Compound	Symmetry	measured	Functional	Calculated band gap [eV]
cubic rubidium hexabromostannate	-	-	HSE06 hybrid DFT	2.05
scheelite-type lutetium orthovanadate	I41/a, #88	LuVO4 (I41/amd): band gap = 3.8 eV (single crystal)	HSE06 hybrid DFT	4.18